DFT results

Calculations on Au1 Sb1 Te1 in No. 15 with HSE yield a calculated minimum direct band gap of 0.70 eV, a calculated Eg^SOC of 0.39 eV and a calculated lowest direct energy gap with spin–orbit effects of 0.63 eV.
Calculations on Cs2 Ir1 O6 Pd1 in No. 164 with HSE yield a calculated minimum direct band gap of 2.15 eV.
With HSE, we obtain for Cu1 Ho1 S2 in No. 62 (remark: 4f levels left out) a calculated minimum direct band gap of 2.70 eV.
Calculations on Cl8 Hg2 K2 Pt1 in No. 12 with HSE yield a calculated minimum direct band gap of 3.35 eV, a calculated Eg^SOC of 2.93 eV and a calculated lowest direct energy gap with spin–orbit effects of 3.01 eV.
With r²SCAN+rVV10, we obtain for Cs2 Ho2 Pu1 S6 in No. 12 (remark: 4f levels left out) a calculated minimum direct band gap of 0.93 eV.
With HSE, we obtain for Cu1 F6 Rb2 Zn1 in No. 123 a calculated minimum direct band gap of 3.25 eV.
With HSE, we obtain for Cl6 Cs1 Li1 Nb1 in No. 163 a calculated minimum direct band gap of 1.69 eV.
Calculations on C6H10CoO6 in No. 15 with r²SCAN+U+rVV10 yield a calculated minimum direct band gap of 2.75 eV.
With HSE, we obtain for Cs2 Li1 Sb2 Ti1 in No. 72 a calculated minimum direct band gap of 1.34 eV and a calculated Eg^SOC of 1.34 eV.
Calculations on LiAlB2O5 in C2/c with HSE yield a calculated minimum direct band gap of 7.22 eV and a calculated Eg^SOC of 7.20 eV.
With HSE, we obtain for Sr2CoTiO6 in Fm-3m a calculated minimum direct band gap of 1.92 eV.
With r²SCAN, we obtain for BaAg4Se3 in Cmcm a calculated minimum direct band gap of 0.44 eV.
Calculations on Ba1 Ga2 Se4 in No. 66 with HSE yield a calculated minimum direct band gap of 2.92 eV, a calculated Eg^SOC of 2.66 eV and a calculated lowest direct energy gap with spin–orbit effects of 2.90 eV.
Calculations on Rb1 S3 Y1 Zn1 in No. 63 with HSE yield a calculated minimum direct band gap of 3.75 eV and a calculated Eg^SOC of 3.63 eV.
Calculations on Bi1 Ni1 Tm1 in No. 216 with HSE (remark: 4f levels left out) yield a calculated minimum direct band gap of 0.97 eV, a calculated Eg^SOC of 0.21 eV and a calculated lowest direct energy gap with spin–orbit effects of 0.95 eV.
Calculations on B5 I1 O9 Pb2 in No. 34 with HSE yield a calculated minimum direct band gap of 4.15 eV, a calculated Eg^SOC of 3.41 eV and a calculated lowest direct energy gap with spin–orbit effects of 3.45 eV.